Formula	Case	Functional	Remark	Result
bare Mo(110)	Cl atom (in Cl2Ti; bonded to Ti, and to Mo of the surface; one of 2 alike) of reacted TiCl4 (split into Cl2Ti (on Mo) and 2 × Cl (on Mo)), coverage 0.89 per nm²	r²SCAN+rVV10	other products may be lower	bond distance R(Cl–Ti) 2.34 Å; distance from adsorbate Cl to the bonded surface Mo atom 2.58 Å; height above the topmost non-hydrogen atom of the adsorbate-free surface 2.7 Å
Ru(0001), with a quarter layer of O in hcp hollows (2×2)	Cl atom (bonded to Ti, and to 3 Ru of the surface) of intact adsorbed TiCl4, coverage 0.99 per nm²	r²SCAN+rVV10	partly dissociated, with a bond stretched by over 18%; at best metastable, as a reacted form is lower; a bond of the surface opens	bond distance R(Cl–Ti) 2.71 Å; shortest Cl–Ru bond length to the surface 2.45 Å; largest Cl(adsorbate)–Ru(surface) bond distance 2.70 Å; height above the topmost non-hydrogen atom of the adsorbate-free surface 0.9 Å
(1̄11)-oriented monoclinic HfO₂ after surface hydroxylation (2.3 × 10¹⁴ terminal and 2.3 × 10¹⁴ bridging OH groups/cm²)	Cl atom (bonded to Ti, and to Hf of the surface; one of 2 alike) of intact adsorbed TiCl4, at a coverage of 0.76/nm²	r²SCAN+rVV10	a bond of the surface opens	bond distance R(Cl–Ti) 2.51 Å; distance from adsorbate Cl to the bonded surface Hf atom 2.60 Å; height above the topmost non-hydrogen atom of the adsorbate-free surface 0.9 Å
bare (001) surface of C54-TiSi₂	Cl atom (bonded to Ti of the surface) of reacted SiMe3Cl (split into C3H9Si (on Si and Ti) and Cl (on Ti)), at a coverage of 0.64/nm²	r²SCAN+rVV10	the thin slab distorts; the surface is metastable, as it has a lower form; other products may be lower	distance from adsorbate Cl to the bonded surface Ti atom 2.28 Å; height above the topmost non-hydrogen atom of the adsorbate-free surface 2.4 Å
clean Ir(111)	Cl atom (bonded to Ti) of intact adsorbed TiCl4, at a coverage of 0.98/nm²	r²SCAN+rVV10	-	bond distance R(Cl–Ti) 2.21 Å; height above the topmost non-hydrogen atom of the adsorbate-free surface 3.7 Å
silanol-terminated SiO₂ (α-cristobalite, (101) face) with 4.9 single ≡Si–OH sites per nm²	Cl atom (in Cl3H2HfO3Ti; bonded to Ti; accepting an H bond from O; one of 3 alike) of the adsorbed product of the step Hf-O-H* + TiCl4 → Hf-O-TiCl3* + HCl (earlier: HfCl4 binds at O-H and loses Cl as HCl, then H2O replaces the grafted group's Cl with OH, releasing HCl (three times)), at a coverage of 0.61/nm²	r²SCAN+rVV10	the product may have lower forms	bond distance R(Cl–Ti) 2.29 Å; r(H···A) as hydrogen-bond acceptor from O–H 2.53 Å; height above the topmost non-hydrogen atom of the adsorbate-free surface 1.8 Å
bare Al(111)	Cl atom (bonded to Ti; one of 2 alike) of intact adsorbed TiCl4, coverage 0.91 per nm²	r²SCAN+rVV10	-	bond distance R(Cl–Ti) 2.30 Å; height above the topmost non-hydrogen atom of the adsorbate-free surface 3.0 Å
gaseous titanium tetrachloride (TiCl4)	Cl atom (bonded to Ti; one of 4 alike), isolated molecule	r²SCAN+rVV10	-	bond distance R(Cl–Ti) 2.17 Å